Q: What does the study of adsorption in HSE06 (starting from r2SCAN's structures) give for tetragonal SnMgP2(001) [I-42d, #122] (slab: large)?
A: The adsorption energy of CO by HSE06 is -0.26 eV.